Computed values

* BaP2N4 (space group P-31m): r2SCAN+U, at the ground state's structure estimated energy gap from the Eu²⁺ 5d level to the bottom of the conduction band 1.07 eV